When AgRh2F12 in P-1 is calculated with r2SCAN+rVV10, the magnetisation is 0.30 T and the spin polarisation at Fermi level is -100 %. When GeSe₄Y₆ in Cmcm is calculated with r2SCAN+rVV10, the magnetisation is 0.053 T and the spin polarisation at Fermi level is -12 %. When Cl₆H₈N₂Nb in Fm-3m is calculated with r2SCAN+rVV10, the magnetisation is 0.049 T. As measured, CoFe3 (phase not stated) has a saturation magnetisation of 2.504 T (298 K). We ran r2SCAN on CoFe₃ in P-1 and found that its magnetisation is 2.49 T and its spin polarisation at Fermi level is -20 %. We ran r2SCAN on CoGa₂Pt in P4/mmm and found that its magnetisation is 0.22 T and its spin polarisation at Fermi level is 9 %. We ran r2SCAN on CaF₁₂Rb₂Zn₃ in R-3m and found that its magnetisation is 0.084 T and its spin polarisation at Fermi level is -100 %. We ran r2SCAN+U on BaAg2MnV2O8 in P-3 and found that its magnetisation is 0.30 T. We ran r2SCAN on ScSn₄Ti₆ in R-3m and found that its magnetisation is 0.34 T and its spin polarisation at Fermi level is -45 %. We ran r2SCAN+rVV10 on PtS₃Y₈ in P6₃mc and found that its magnetisation is 0.007 T and its spin polarisation at Fermi level is -31 %. When Ce₄Mn₄O₁₁ in Pm is calculated with r2SCAN+U, the magnetisation is 0.19 T. When KCu2UBr8 in P-1 is calculated with r2SCAN+U, the magnetisation is 0.028 T and the spin polarisation at Fermi level is 100 %. Experimentally, Ni (Fm-3m) has a saturation magnetisation of 0.641 T (0 K). We ran r2SCAN on fcc Ni and found that its magnetisation is 0.82 T and its spin polarisation at Fermi level is -76 %. When GaRuY₄ in C2/c is calculated with r2SCAN, the magnetisation is 0.045 T and the spin polarisation at Fermi level is -9 %. We ran r2SCAN+U on NaAg2PuCl6 in R-3 and found that its magnetisation is 0.22 T. When Rb2Co(SeO4)2·6H2O in P21/c is calculated with r2SCAN+U, the magnetisation is 0.097 T. We ran r2SCAN on Co₇Mo₆ mu phase and found that its magnetisation is 0.81 T and its spin polarisation at Fermi level is -13 %. When Br₆Tl₃V in P2₁/c is calculated with r2SCAN+U+rVV10, the magnetisation is 0.073 T. When BaCl₈Fe₂Tl in C2/m is calculated with r2SCAN+U+rVV10, the magnetisation is 0.30 T and the spin polarisation at Fermi level is -100 %. When CCoInNi₂ in P4/mmm is calculated with r2SCAN, the magnetisation is 0.29 T and the spin polarisation at Fermi level is -8 %. We ran r2SCAN+U+rVV10 on Cl₅CuMnTl in C2/c and found that its magnetisation is 0.23 T. We ran r2SCAN+U on LaCu3Pd4O12 in Im-3 and found that its magnetisation is 0.17 T and its spin polarisation at Fermi level is -5 %. We ran r2SCAN on La₁₄MgY in Amm2 and found that its magnetisation is 0.009 T and its spin polarisation at Fermi level is 2 %. We ran r2SCAN on Ba₂GaMg₄Zn₃ in P-4m2 and found that its magnetisation is 0.029 T and its spin polarisation at Fermi level is 3 %. When K₃Pu₂S₆Zr in C2/m is calculated with r2SCAN+rVV10, the magnetisation is 0.42 T and the spin polarisation at Fermi level is 100 %. We ran r2SCAN on SiVY in P4/nmm and found that its magnetisation is 0.12 T and its spin polarisation at Fermi level is 35 %. We ran r2SCAN+U on NiMnTaO6 in P42nm and found that its magnetisation is 0.51 T and its spin polarisation at Fermi level is 78 %. When K₂NpPaTe₄ in P2/m is calculated with r2SCAN+rVV10, the magnetisation is 0.24 T and the spin polarisation at Fermi level is 100 %. We ran r2SCAN on CrTi4N5 in I4/mmm and found that its magnetisation is 0.29 T and its spin polarisation at Fermi level is -17 %. When GaMnO₆Rh in P4₂nm is calculated with r2SCAN+U, the magnetisation is 0.13 T and the spin polarisation at Fermi level is 56 %. When Sr3YMn2O8 in Amm2 is calculated with r2SCAN+U, the magnetisation is 0.45 T and the spin polarisation at Fermi level is 100 %. When Cu₃Mn₃O₈ in R-3m is calculated with r2SCAN+U, the magnetisation is 0.65 T and the spin polarisation at Fermi level is 100 %. In experiments on Ni2MnGa (Heusler, Fm-3m), the saturation magnetisation is 0.603 T (290 K). We ran r2SCAN on Ni2MnGa in C2/m and found that its magnetisation is 1.12 T and its spin polarisation at Fermi level is 13 %.